Computed values

compound	symmetry	case	functional	remark	result
RhSbSe	P213	substitutional Pb on the Sb site, on 1 of 16 sublattice sites	BLYP	doubtful: it includes the strain energy of another functional's geometry	ΔE_sub 0.92 eV
Li2Nb2Se3S	P3m1	-	r²SCAN	-	average volume per atom 17.6 Å³/atom